Computed values

Formula; Case; Method; Remark; Static permittivity perpendicular to c (at fixed strain); Static permittivity along c (at fixed strain)
Ca-Hf co-doped wurtzite GaN with 16.7% Ca and 16.7% Hf on the cation sites; stress-free, one quasi-random Ga32Ca8Hf8N48 cell; DFT (LDA); not checked against measurements; 11.35; 13.70
Zn-Ge co-doped wurtzite AlN with 12.5% Zn and 12.5% Ge on the cation sites; stress-free, one quasi-random Al36Zn6Ge6N48 cell; DFT-HSE06; -; 8.40; 9.68
Ca-Ta co-doped wurtzite AlN with 33.3% Ca and 16.7% Ta on the cation sites; stress-free, one quasi-random Al24Ca16Ta8N48 cell; DFT-r2SCAN; -; 12.17; 13.14
wurtzite AlN with Lu on 33.3% of the cation sites; (0001) film at +2% biaxial strain, one quasi-random Al32Lu16N48 cell; DFT-PBEsol; not checked against measurements; 10.16; 14.49
Be-Zr co-doped wurtzite AlN with 16.7% Be and 16.7% Zr on the cation sites; stress-free, one quasi-random Al32Be8Zr8N48 cell; r2SCAN+rVV10; -; 10.86; 15.61
wurtzite GaN doped with 8.33% Y on the cation sites; (0001) film at +2% biaxial strain, one quasi-random Ga44Y4N48 cell; DFT (LDA); not checked against measurements; 10.93; 12.34
Mg-Ta co-doped wurtzite AlN with 25% Mg and 12.5% Ta on the cation sites; (0001) film at 0% biaxial strain, one quasi-random Al30Mg12Ta6N48 cell; r2SCAN+rVV10; not checked against measurements; 8.86; 11.20
wurtzite AlN with In on 8.33% of the cation sites and Y on 8.33% of the cation sites; stress-free, one quasi-random Al40In4Y4N48 cell; DFT-PBEsol; -; 9.33; 11.14
Zn-Ti co-doped wurtzite AlN with 12.5% Zn and 12.5% Ti on the cation sites; stress-free, one quasi-random Al36Zn6Ti6N48 cell; DFT-HSE06; -; 9.23; 11.86
wurtzite AlN with Ca on 8.33% of the cation sites and Si on 8.33% of the cation sites; (0001) film at 0% biaxial strain, one quasi-random Al40Ca4Si4N48 cell; r2SCAN+rVV10; not checked against measurements; 8.39; 9.95
wurtzite GaN with Zn on 25% of the cation sites and Nb on 12.5% of the cation sites; stress-free, one quasi-random Ga30Zn12Nb6N48 cell; DFT (LDA); not checked against measurements; 11.99; 14.50
wurtzite GaN doped with 16.7% Y on the cation sites; (0001) film at +1% biaxial strain, one quasi-random Ga40Y8N48 cell; DFT-r2SCAN; not checked against measurements; 10.98; 13.04
wurtzite AlN with Be on 2.08% of the cation sites and O on 2.08% of the anion sites; stress-free, one quasi-random Al47BeN47O cell; DFT-HSE06; -; 7.73; 9.12
Na-In co-doped wurtzite ZnO with 8.33% Na and 8.33% In on the cation sites; stress-free, one quasi-random Zn40Na4In4O48 cell; DFT-HSE06; not checked against measurements; 8.37; 9.60
wurtzite AlN with Be on 4.17% of the cation sites and O on 4.17% of the anion sites; stress-free, one quasi-random Al46Be2N46O2 cell; DFT-HSE06; -; 7.76; 9.10
wurtzite ZnO with Mg on 16.7% of the cation sites; (0001) film at -2% biaxial strain, one quasi-random Zn40Mg8O48 cell; DFT-PBEsol; not checked against measurements; 8.58; 9.32
Zn-Sn co-doped wurtzite AlN with 8.33% Zn and 8.33% Sn on the cation sites; stress-free, one quasi-random Al40Zn4Sn4N48 cell; DFT-r2SCAN; -; 8.47; 10.30
wurtzite AlN doped with 6.25% B on the cation sites; stress-free, one quasi-random Al45B3N48 cell; DFT-r2SCAN; -; 8.11; 9.47
Zn-Zr co-doped wurtzite AlN with 12.5% Zn and 12.5% Zr on the cation sites; stress-free, one quasi-random Al36Zn6Zr6N48 cell; DFT (LDA); -; 9.82; 14.67
wurtzite GaN with Sc on 41.7% of the cation sites; (0001) film at +2% biaxial strain, one quasi-random Ga28Sc20N48 cell; DFT (LDA); not checked against measurements; 11.64; 16.78
wurtzite AlN doped with 16.7% Gd on the cation sites; (0001) film at 0% biaxial strain, one quasi-random Al40Gd8N48 cell; DFT (LDA); not checked against measurements; 9.76; 11.88
wurtzite ZnO with Mg on 50% of the cation sites, with the dopants filling adjacent basal planes in turn; stress-free, Zn24Mg24O48 cell; DFT-HSE06; not checked against measurements; 6.71; 7.52
wurtzite GaN with Sc on 16.7% of the cation sites, with the dopants filling adjacent basal planes in turn; stress-free, Ga40Sc8N48 cell; r2SCAN+rVV10; not checked against measurements; 10.30; 11.14
wurtzite Al0.67Sc0.33N with Si on 8.33% of the cation sites and C on 8.33% of the anion sites; stress-free, one quasi-random Al28Sc16Si4C4N44 cell; DFT (LDA); -; 10.38; 15.61
wurtzite Ga0.75Sc0.25N with Al on 33.3% of the cation sites; stress-free, one quasi-random Ga20Al16Sc12N48 cell; DFT (LDA); not checked against measurements; 10.09; 12.77
Be-Si co-doped wurtzite AlN with 12.5% Be and 12.5% Si on the cation sites; stress-free, one quasi-random Al36Be6Si6N48 cell; DFT-r2SCAN; -; 8.45; 10.02
wurtzite Al₀.₆₇Sc₀.₃₃N doped with 16.7% La on the cation sites; (0001) film at +1% biaxial strain, one quasi-random Al24Sc16La8N48 cell; r2SCAN+rVV10; not checked against measurements; 13.48; 17.20
Mg-Si co-doped wurtzite GaN with 8.33% Mg and 8.33% Si on the cation sites; stress-free, one quasi-random Ga40Mg4Si4N48 cell; r2SCAN+rVV10; not checked against measurements; 9.58; 10.59
wurtzite Al0.83Sc0.17N with O on 12.5% of the anion sites and compensating vacancies on 4.17% of the cation sites; stress-free, one quasi-random Al38Sc8N42O6 cell; DFT (LDA); -; 8.54; 13.37
Mg-Si co-doped wurtzite GaN with 12.5% Mg and 12.5% Si on the cation sites; stress-free, one quasi-random Ga36Mg6Si6N48 cell; DFT-HSE06; not checked against measurements; 9.37; 10.34
wurtzite AlN with Zn on 6.25% of the cation sites and compensating vacancies on 2.08% of the N sites; stress-free, one quasi-random Al45Zn3N47 cell; r2SCAN+rVV10; -; 7.94; 9.55
wurtzite Al₀.₆₇Sc₀.₃₃N doped with 8.33% B on the cation sites; stress-free, one quasi-random Al28Sc16B4N48 cell; DFT (LDA); -; 10.55; 18.36